Computed values

[TASK] Mg4ZnSe5 (Cmc21, no. 36): calculated band-gap energy = 4.49 eV
[r²SCAN+U] MnVO4 (C2/c), temperature: 300: four-phonon scattering fraction for heat-carrying modes at 300 K from the Boltzmann transport equation with r2SCAN+U = 6.5 %, mean free path at which the normalized cumulative κ_ph reaches 0.5 at 300 K in r²SCAN+U BTE calculations = 31.6 nm
[r²SCAN+rVV10] Pt2AsSe (P-6m2): crystal density = 12.51 g/cm3, energy above the convex hull of competing phases = 275 meV atom⁻¹, E_coh per atom = 4.66 eV/atom, DOS at the Fermi level = 0.58 per eV per atom
[HSE06] RbZnAuS2 (Cmme, no. 67), temperature: 300: phonon thermal conductivity along c at 300 K from Boltzmann transport calculations with the HSE06 hybrid functional = 0.80 W/m-K